DFT results

## BaNi10P6 (space group #64)
r2SCAN results
5p orbital population per Ba atom (occupied states): 6.0
mean energy of the filled barium 5p states measured from the Fermi level: -13.19 eV
3d orbital population per Ni atom (occupied states): 8.9
mean energy of the filled nickel 3d states measured from the Fermi level: -2.49 eV
3p orbital population per P atom (occupied states): 3.9
mean energy of the filled phosphorus 3p states measured from the Fermi level: -5.02 eV

## CaAgGa (space group #44)
r2SCAN results
average net Bader charge per Ca atom: 1.39 e
average net Bader charge per Ag atom: -0.84 e
average net Bader charge per Ga atom: -0.55 e

## Ni2PtBi6 (space group #162)
r²SCAN+rVV10 results
NN Ni–Bi separation: 2.62 Å
NN Pt–Bi separation: 2.78 Å

## Rh5AuGa4 (space group #123)
r2SCAN results
R(450 nm): 49 %
R(550 nm): 52 %
R(633 nm): 50 %
R(650 nm): 50 %